O-deficient, La-doped monoclinic HfO$_2$ (P21/c), 6.25% of cation sites holding La and 1.56% of O sites empty for charge neutrality (Hf$_{30}$La$_2$O$_{63}$ SQS supercell, one configuration, matched to the polar phase's (001) plane at 0% biaxial strain, own lowest-energy orientation) was studied in r2SCAN (remark: not checked against measurements), where its shortest pseudocubic lattice parameter equals 5.057 Å, its intermediate axis length of the pseudocubic unit cell equals 5.281 Å and its longest edge of the pseudocubic cell equals 5.296 Å.
Within r2SCAN, C on Si's site next to N on C's site in 4H-SiC (P63mc) (in its lowest form at each charge) (remark: not checked against measurements) is found to have a (0/−) acceptor level above the valence band of 2.42 eV, a ∂(ε(0/-1) − E$_{VBM}$)/∂P of 3 meV/GPa and a pressure coefficient of the (0/-1) transition level relative to the conduction band, as depth below the CBM of 0 meV/GPa.